Calculated properties

orthorhombic CoPdGeSi in Pmm2, orthorhombic by PET-OMat-S (machine-learned potential) -> wavenumber of the lowest-lying optical phonon at the Brillouin zone centre (negative if imaginary) 131.2 cm^-1